Simulation summary

Formula, Symmetry, Theory, Result
C6H20Br2N2O2, P-1, r2SCAN+rVV10, energy above the ground-state hull 100 meV per atom; cohesive energy E_c 3.88 eV per atom; ρ_calc 1.84 g/cc
IrRh3Sn4Sr2, P-4m2, DFT-r2SCAN, cell volume per atom 22 Å³/atom
RhSc5, C2/m, DFT-r2SCAN, E_form -0.3 eV per atom
Au3Bi, Pmmn, DFT-r2SCAN, average Bader volume per Au atom 20.4 Å³; average Bader volume per Bi atom 23.0 Å³
scandium(III) selenide, P21/m, r2SCAN+rVV10, energy separation between the two highest valence bands 0.01 eV
N6Na3NbNp2, P-1, DFT-r2SCAN, net spin moment 0.0 μB per atom
BaLa4S5, C2/m, r2SCAN+rVV10, interband ε_2 at 0.5 eV 43; interband ε_2 at 0.75 eV 8.8; interband ε_2 at 1 eV 3.9; interband ε_2 at 1.25 eV 2.3; interband ε_2 at 1.5 eV 1.6; interband ε_2 at 2 eV 1.5
AgCu2PuCl8, P-1, r2SCAN+U+rVV10, opposite-spin valence band edge below the VBM 0.08 eV; absolute difference between majority- and minority-spin CBM energies 0.19 eV